First-principles data

the second transition state in the aqueous cleavage of the Sn-O bond of Sn(CH3)(OH)2-OSn(OH)2CH3 (a cluster model of a tin-oxo resist) by two HF (3 further explicit waters, etchant at 1 mol/L, its parts already together, a path on which the metal first binds the new group; at this point: 2 H transfers) was studied in ωB97M-V/SMD//B3LYP-D4, where its WBI of the Sn–O bond to the leaving group equals 0.55, its net atomic charge of the tin centre from intrinsic atomic orbitals equals 1.88 e and its leaving-oxygen IAO charge equals -0.93 e.
Within ωB97M-V/SMD//B3LYP-D4, the first transition state in the aqueous cleavage of the Sn-O bond of Sn(CH3)(OH)2-OSn(OH)2CH3 (a cluster model of a tin-oxo resist) by H2PO4⁻ (3 further explicit waters, etchant at 1 mol/L, a path on which the metal first binds the new group; at this point: Sn-O forms) (remark: the vibrations don't confirm a saddle) is found to have a WBI of the Sn–O bond to the leaving group of 0.64, a net atomic charge of the tin centre from intrinsic atomic orbitals of 1.85 e and a leaving-oxygen IAO charge of -1.00 e.